At the r2SCAN+rVV10 level, Cr2Mo2Te5 (C2/m) (remark: the magnetic order is undecided) shows a net magnetic moment μ of 0.00 Bohr magnetons per atom.
At the r²SCAN level, Ga2ZrO5 (C2/c) shows a net magnetic moment μ of 0.00 Bohr magnetons per atom.